r2SCAN with HSE06 band edges run on Sr2NbN3 (C2/c, monoclinic), Nb-site vacancy (remark: further charges may be stable) finished: peak photon energy emitted if electron capture by the +1 charge state is radiative = 0.73 eV
r2SCAN with HSE06 band edges run on CsScMo2O8 (P-3m1, trigonal), O self-interstitial finished: luminescence band maximum for radiative capture of a hole by the defect with charge -1 = 0.93 eV, emission linewidth at 300 K for hole capture by the -1 charge state = 0.90 eV